Te vacancy filled by NO in a freestanding 2H-MoTe₂ monolayer / r²SCAN+rVV10 / most stable charge with Fermi level in mid gap: 0.00 e
adsorbed molybdenum atom on freestanding single-layer MoS₂ (2H phase) under a biaxial tensile strain of 2% / rev-vdW-DF2 / most stable charge with Fermi level in mid gap: 0.00 e
free-standing 2H-WSe₂ monolayer with H at the Se site / r²SCAN+rVV10 / most stable charge with Fermi level in mid gap: 0.00 e
O on B's site beside Cl on N's site in free-standing monolayer h-BN / r²SCAN+rVV10 / most stable charge with Fermi level in mid gap: 0.00 e
beryllium atom replacing indium in a free-standing InSe monolayer / rev-vdW-DF2 / most stable charge with Fermi level in mid gap: 0.00 e
yttrium adatom on a free-standing trigonal-prismatic (2H) MoSe₂ monolayer / r²SCAN+rVV10 (remark: a further charge may be stable) / most stable charge with Fermi level in mid gap: 1 e
free-standing 2H-WS₂ monolayer with Ag at the W site / DFT-HSE06 / most stable charge with Fermi level in mid gap: 0.00 e / highest stable charge: 1 e / lowest stable charge: -1 e
Al adatom on a freestanding 1T-phase PtSe₂ monolayer / r²SCAN+rVV10 / most stable charge with Fermi level in mid gap: 0.00 e
a vacancy of Sn in free-standing monolayer 1T-SnS2 / DFT-HSE06 (remark: a further charge may be stable; a charge is only barely stable) / most stable charge with Fermi level in mid gap: 0.00 e / highest stable charge: 2 e / lowest stable charge: -2 e
Ti adatom on a freestanding 1T-phase SnSe₂ monolayer / DFT-HSE06 / most stable charge with Fermi level in mid gap: 1 e / highest stable charge: 2 e / lowest stable charge: 0.00 e
substitutional Ir on the Pd site in a freestanding pentagonal PdS₂ monolayer / DFT-HSE06 / most stable charge with Fermi level in mid gap: 0.00 e / highest stable charge: 0.00 e / lowest stable charge: -1 e